Formula	Space group	System	Theory	Remark	Result
diamond cubic silicon	Fd-3m, cubic	N_Si-Sb_Si, charge 0, atom: N with 3 Si at 1.83 to 1.84 Å, part of the defect	r2SCAN ΔSCF	such values missed their lab check; one k-point can split like atoms by about 0.3 eV	ΔEB(N 1s) relative to N_Si (q = -1) 0.36 eV; N 1s BE shift due to initial-state effects, relative to the N-on-Si defect at q = -1 0.33 eV; N 1s XPS shift due to final-state effects (referenced to nitrogen substituting for silicon in the -1 charge state) 0.03 eV
underdense amorphous InGaZnO4 of density 5.53 g/cm³	-	Ga atom (neighbours O at 1.90, 1.93, 1.93 and 1.98 Å; H at 1.68 Å; nearest metal Zn at 3.03 Å; 1.68 Å from the defect) at an O vacancy holding one H (charge -1; as H on metal; the missing O was bonded to 2 In and 1 Ga; nearest metals In at 1.4 Å, In at 2.1 Å, Ga at 2.7 Å, Ga at 3.2 Å and Zn at 3.2 Å)	LAK on r2SCAN geometries	such values missed their lab check; a learned potential made the glass; it may ionize in a larger cell; metals trap two of the electrons, and in HSE06 such forms are almost never as stable as charge +1	⁷¹Ga quadrupole coupling constant (C_Q) 12.9 MHz; quadrupolar asymmetry parameter ηQ 0.12
MoF adsorbed on Mo(110) precovered with 6.2 O per nm²	-	1.12 nm² cell	rev-vdW-DF2	-	net adsorbate charge (Bader partitioning of the electron density) 0.27 e; adsorbate-induced work function change 0.19 eV; highest harmonic wavenumber of the adsorbate 637 cm⁻¹
aqueous cleavage of the Si-O bond of Si(OSiH3)2(SiH3)-OSiH3 (a cluster model of silicon's native oxide) by acid hydrolysis with H3O⁺	-	extra explicit waters: 3, etchant: 1 M, mechanism: associative	ωB97M-V/C-PCM//B3LYP-D4	this method missed its lab check; in ωB97M-V/SMD it lies below a neighboring minimum, so is no barrier from that side; probably too high, as the hydronium must stay beside the bond	activation free energy ΔG‡ from the isolated reactants to TS1 at 25 °C (H transfer with formation of the Si-O bond) 96.0 kJ mol⁻¹
wurtzite AlN with 16.7% Zn and 16.7% Si on the cation sublattice	-	(0001) layer biaxially strained by +1%, one quasi-random Al32Zn8Si8N48 structure, one polar domain	PBEsol	not checked against measurements	piezoelectric stress coefficient e33 1.45 C/m²; piezoelectric stress coefficient e31 -0.49 C/m²; piezoelectric stress coefficient e15 -0.27 C/m²; effective thin-film piezoelectric coefficient e31,f -0.93 C/m²
amorphous oxide of In and Ga in the atomic ratio 3:1	-	O atom (bonded to 2 In and 1 Ga at 1.85 to 2.20 Å), pristine structure from quench run 3	r2SCAN	such values missed their lab check; a learned potential made the glass	¹⁷O quadrupolar coupling constant C_Q 4.83 MHz; quadrupolar asymmetry parameter ηQ 0.58
B1 magnesium oxide	-	Ni_Mg center, neutral defect with 2 unpaired electrons	PBEsol (partly with r2SCAN force constants) + T-matrix and Boltzmann transport	the same calculation in r2SCAN missed its lab check; leaves out scattering by the defect's spin or reorientation	defect concentration for a 10% reduction in lattice thermal conductivity at 300 K 5.3e+19 cm^-3
PH3 on a free-standing WS2 monolayer	-	0.72 intact molecules per nm²	rev-vdW-DF2//r2SCAN+rVV10	not checked against measurements	adsorbate binding energy Eb (more negative = stronger binding) -0.18 eV
1,3-dimethylimidazol-2-ylidene adsorbed on bare α-MoO3(010)	-	0.77 intact molecules per nm²	RPBE-D3//r2SCAN+rVV10	its spin isn't that in which it was relaxed; the program warned about an electronic state	adsorbate binding energy Eb (more negative = stronger binding) -2.11 eV
amorphous InGaZnO_x (In/Ga/Zn molar ratio 1/3/6)	-	O atom (of a hydroxyl; neighbours Zn at 1.94 Å (which has 3 O), Zn at 2.01 Å (4 O), Zn at 2.15 Å (4 O); H at 0.994 Å; 0.99 Å from the defect) at interstitial H (charge +1; as a hydroxyl; nearest metals Zn at 2.4 Å, Zn at 2.5 Å, Zn at 2.5 Å, Zn at 2.6 Å and Ga at 2.8 Å)	r2SCAN ΔSCF	a learned potential made the glass; without the cell's charged background, about 0.2 eV higher per unit of positive charge	O 1s binding energy relative to the average for oxygen in the defect-free film 2.02 eV
aqueous conversion of C7H5NO4 (singlet, protonated at carboxyl O ×2) to C7H5NO4 (singlet, protonated at carboxyl O and ring N)	-	ligand, in any protonation state: dipicolinate	PBE0-D3(BJ)/SMD//B3LYP-D4 with no outer waters	not checked against measurements	standard Gibbs free energy change at 25 °C 11.4 kJ mol⁻¹
wurtzite zinc oxide	-	Al_Zn-V_Zn, ground-state configuration in each charge state	DD-r2SCAN	not checked against measurements	acceptor ionization energy (0/1-) 1.31 eV; pressure derivative of the (0/-1) level position above the valence-band maximum -13 meV/GPa; d[EC − ε(0/-1)]/dP 29 meV/GPa
HNEt2 adsorbed on amorphous HfO2 with 6.7 OH per nm²	-	0.84 intact molecules per nm²	RPBE-D3//r2SCAN+rVV10	not checked against measurements; one small patch, and a learned potential made the glass	adsorbate binding energy Eb (more negative = stronger binding) -1.31 eV
[AsO4]³⁻(aq)	-	singlet with a tetrahedral ligand arrangement	B3LYP-D4/C-PCM with no outer waters	-	As–O_oxo distance 1.715 Å
wurtzite-type Al0.75Sc0.25N with yttrium substituted on 16.7% of the cation sites	-	(0001) film, 0% biaxial strain, one Al28Sc12Y8N48 SQS, lowest-barrier unconstrained switching path found, 48 f.u.	LDA	not checked against measurements	polarisation switching barrier 49.5 meV per formula unit
the aqueous cleavage of the Si-N bond of SiCl(OH)2-NHSiH3 (a cluster model of nitride with leftover Cl) by OH⁻	-	3 further explicit waters, etchant at 1 mol/L, associative path	ωB97M-V/C-PCM//B3LYP-D4	this method missed its lab check; the change with temperature is unreliable; a lower path may exist; ωB97M-V's Si-N barriers are far below those from measured etch rates	log₁₀(k_TST/s⁻¹) per bond (80 °C, [etchant] = 1 M) 1.2